Simulation summary

- C (Fd-3m, no. 227), C–C complex (C_i–C_i), charge 0, atom: C with 3 C at 1.29 to 1.40 Å, part of the defect: HSE06 ΔSCF on r²SCAN geometries (remark: such values missed their lab check) core-level C 1s binding-energy shift (relative to the perfect crystal) -2.52 eV
- Mo(110)-(2×1) with 0.5 ML of O in threefold hollow sites, C atom (bonded to 2 H, C and Ru) of intact adsorbed RuCpEt(CO)2, coverage 0.89 per nm²: r²SCAN ΔSCF on r²SCAN+rVV10 geometries (remark: not checked against measurements) core-level C 1s binding-energy shift (relative to C bonded to 2 H, C and Ru in gaseous RuCpEt(CO)2, after adding the adsorbate-free surface's work function) -1.08 eV, initial-state part of the C 1s shift (relative to C bonded to 2 H, C and Ru in gaseous RuCpEt(CO)2, after adding the adsorbate-free surface's work function) 0.96 eV, final-state (screening) part of the C 1s shift (relative to C bonded to 2 H, C and Ru in gaseous RuCpEt(CO)2, after adding the adsorbate-free surface's work function) -2.04 eV